Compound	Space group	Theory	Remark	net magnetic moment μ [μ_B/atom]
monoclinic bismuth vanadium selenide (BiVSe$_{4}$)	C2/m, monoclinic	BEEF-vdW	-	0.09
Ti2CoMg	F-43m	BEEF-vdW	doubtful	0.34
Co2Al	P63/mmc	PBEsol	-	0.65
cubic Mn-Fe-Ir compound MnFe$_{11}$Ir$_{4}$	Pm$\bar{3}$m, cubic	WC	-	2.19